First-principles data

rev-vdW-DF2 gives IrO(cod)* → Ir(cod)* + O* over the Ir(100) slab (cod: 1,5-cyclooctadiene) an Ir-O bond length in the transition state (breaking bond) of 2.63 Å, a TS imaginary mode frequency with a frozen slab (absolute value) of 172 cm^-1, a transition-state net Bader charge of the adsorbate of -0.38 e and a zero-point energy contribution to the forward activation barrier of -0.04 eV.